Computed values

Cs$_{2}$Ga$_{2}$As$_{2}$O in C2/m | GGA-PBEsol | Debye temperature from elastic constants: 219.1 K
ordered AuIn$_{0.5}$Al$_{1.5}$ in P$\bar{4}$m2 | MS2 | computed energy gap: 0.00 eV